Simulation summary

crystal & system & functional & remark & total energy minus that of 0.833 rutile TiO$_2$ and 0.167 rutile GeO$_2$ combined [meV per formula unit] \\
\hline
rutile TiO$_2$/GeO$_2$ (001) superlattice & 5/1 cation-layer stacking, stress-free & r2SCAN+rVV10 & not checked against measurements & 40.9 \\